{"formula": "the reaction MoO2(NH3)* → MoO(NH2)(OH)* on Mo/N-terminated β-Mo2N(001)", "xc": "rev-vdW-DF2", "N-H distance in the transition state (breaking bond) [Å]": 1.39, "H-O distance in the transition state (forming bond) [Å]": 1.15, "magnitude of the transition state's imaginary frequency (rigid slab) [cm-1]": 1055, "net Bader charge on the adsorbate in the transition state [e]": -0.84, "zero-point correction to the forward barrier [eV]": -0.15}
{"formula": "surface reaction NH3(ads) + Cl(ads) → NH2(ads) + HCl(ads) on Mo(111)", "xc": "rev-vdW-DF2", "remark": "freeing the products takes more than this barrier; a reactant or product has no intact minimum", "N-H distance in the transition state (breaking bond) [Å]": 2.08, "H-Cl distance in the transition state (forming bond) [Å]": 1.32, "magnitude of the transition state's imaginary frequency (rigid slab) [cm-1]": 302, "net Bader charge on the adsorbate in the transition state [e]": -0.58, "zero-point correction to the forward barrier [eV]": -0.15}
{"formula": "the reaction NH2N* → NHN* + H* on N/Ti-terminated TiN(100)", "xc": "rev-vdW-DF2", "N-H distance in the transition state (breaking bond) [Å]": 1.34, "magnitude of the transition state's imaginary frequency (rigid slab) [cm-1]": 1444, "net Bader charge on the adsorbate in the transition state [e]": -0.65, "zero-point correction to the forward barrier [eV]": -0.16}